r2SCAN+rVV10 gives the reaction Ga-O-H* + LaCp3 → Ga-O-La(C5H5)2* + CpH (next cycle's ligand exchange; following O-H* + GaMe3 → O-GaMe2* + CH4 and then O-GaMe2* + H2O → O-GaMe(OH)* + CH4 and then O-GaMe(OH)* + H2O → O-Ga(OH)2* + CH4; the grafted Ga is bonded to one O and one OH of the surface) on low-cristobalite SiO₂(101) carrying 4.9 single (Q³) SiOH groups per 100 Å² (cell area 1.63 nm²) (remark: the reference surface relaxed to a lower form; the starting fragment isn't quite the equation's) a zero-point correction to the barrier height measured from the adsorbed reactants of -0.15 eV, a ZPE(TS) − ZPE(separated reactants) of -0.14 eV, a zero-point correction to the adsorption energy of the unreacted molecule of 0.01 eV and a zero-point vibrational energy (ZPVE) correction to the energy of reaction, from separated reactants to separated products of -0.06 eV.
DD-PBE0 on HSE06 geometries gives substitutional Mg on the Hf site adjacent to substitutional N on the O site in ferroelectric orthorhombic HfO₂ (charge +2, spin 1/2, on the O site with 3 Hf at a mean 2.10 Å, about C1 symmetry, nucleus: Hf with 7 O at 2.08 to 2.28 Å, 3.02 Å from the atom with the most spin) (remark: the electron may be partly the host's own; the isotropic part lacks core polarization) an isotropic component of the ¹⁷⁷Hf hyperfine tensor of 32.8 MHz and a ¹⁷⁷Hf anisotropic hyperfine parameter b (A∥ = a + 2b) of 3.19 MHz.